- O vacancy near the HfO2/SiO2/Si0.75Ge0.25(001) interface (Si0.75Ge0.25 strained to Si), 1.3 Å into the amorphous SiO2 from interface 1, the upper (001) face of Si0.75Ge0.25 against SiO2: HISS (remark: one site in one model; a metastable level in HSE06; the same calculation in HSE06 missed its lab check) transition level above valence band of Si0.75Ge0.25 (+2/+1) 0.23 eV
- Hf on Si's site near the interface of pseudomorphic Si0.75Ge0.25 on Si(001), 2.0 Å into the Si from interface 1, at a site bonded to 4 Si: TASK (remark: one site in one model; one charge is only metastable; includes a wider rearrangement of the stack) transition level above valence band of Si0.75Ge0.25 (+2/0) -0.54 eV
- near-interfacial germanium vacancy in a SiO2/Si0.75Ge0.25 heterostructure ((110) orientation, Si0.75Ge0.25 strained to match Si), 6.8 Å into the Si0.75Ge0.25 from interface 1, at a site bonded to 1 Ge + 3 Si: HSE06 (remark: one site in one model; one charge is only metastable; a nearby site is lower; a lower state of another sort isn't counted; not converged with the cell's size; this method missed its lab check) transition level above valence band of Si0.75Ge0.25 (+1/0) -0.30 eV, transition level below conduction band of Si0.75Ge0.25 (+1/0) 1.20 eV, transition level above valence band of amorphous SiO2 (+1/0) 3.52 eV, transition level below conduction band of amorphous SiO2 (+1/0) 3.95 eV